First-principles data

Compound & System & Functional & Remark & Relaxation volume in charge state +1 with the Fermi level at the valence band maximum [Å³] & V_rel (q = +1, EF = CBM) [Å³] & Strain derivative of the defect formation energy, dE_f/dε, for biaxial tension in the (001) plane, q = +1, EF at the VBM [meV/%] & Minimum ∂E_form/∂ε over orientations, uniaxial tension along [100] with lateral relaxation, charge state +1, Fermi level at Ev [meV/%] & Strain coefficient of the formation energy (tension positive) for uniaxial loading along [100] with free lateral relaxation, most positive over orientations, charge +1, Fermi level at EV [meV/%] \\
\hline
4H-SiC & ruthenium interstitial (Ru_i), minimum-energy configuration at every charge state & r2SCAN & not checked against measurements & 13.5 & 13.8 & -439 & -190 & -146 \\